## O vacancy with 2 of its neighboring O swapped for 2 N, near the a-HfO2/a-SiO2 interface, 1.2 Å into the a-HfO2 from interface 1
HISS results
remark: one site in one model; a metastable level in HSE06; a nearby site is lower; a lower state of another sort isn't counted; the same calculation in HSE06 missed its lab check
+1/0 trap level above the valence band edge of amorphous HfO2: 2.25 eV

## substitutional aluminum (Al_Hf) near the interface in an amorphous HfO2-on-Al2O3 stack, both layers amorphous, distance to interface 2 = 1.1 Å, in a-HfO2, O coordination number 6
HISS results
remark: one site in one model; a metastable level in HSE06; the same calculation in HSE06 missed its lab check
0/-1 trap level above the valence band edge of amorphous HfO2: 1.52 eV